PBEsol predicts that AlInO<sub>3</sub> (Imma) has a theoretical bandgap energy of 1.87 eV.
GW (G0W0 from PBE) gives AlN (Fm-3m) (-4.5% biaxial strain in the (110) plane, other dimensions held) a theoretical bandgap energy of 5.56 eV. In experiments on unstrained AlN (P63mc), the band gap is 6.0 eV (direct).
HSE06@PBE predicts that H2CdGeO4 (Pm) (-1% biaxial strain in the (001) plane) has a theoretical bandgap energy of 3.04 eV.
HSE06 gives SnGeSi8 (R3m) a theoretical bandgap energy of 0.57 eV.
PBE gives Y<sub>2</sub>SmO<sub>4</sub>Cl (P4/mmm) a theoretical bandgap energy of 0.00 eV.
PBEsol gives Zr2As3Se (P4mm) a theoretical bandgap energy of 0.00 eV.
WC gives Hf<sub>2</sub>GeSiO<sub>8</sub> (I-4) (+3% biaxial strain parallel to (110), zero out-of-plane strain) a theoretical bandgap energy of 3.84 eV.
PBEsol gives NbTi3Si8 (Pmm2) (-1% uniaxial strain along [100]) a theoretical bandgap energy of 0.00 eV.
revPBE+SOC gives In (Im-3m) (+1% uniaxial strain along [111]) a theoretical bandgap energy of 0.00 eV. In the lab, unstrained In (phase not stated) shows a band gap of 0 eV (a metal, no gap).
PBE0@PBE gives AlB3N4 (Pmm2) (at 2 GPa) a theoretical bandgap energy of 4.37 eV.
HSE06@PBE predicts that Ge3Si3N8 (R3) has a theoretical bandgap energy of 4.61 eV.
PBEsol gives niobium-tin (Pm-3m) (-1.5% biaxial strain parallel to (111), zero out-of-plane strain) a theoretical bandgap energy of 0.00 eV. As measured, unstrained Nb3Sn (A15, Pm-3n) has a band gap of 0 eV (a metal, no gap).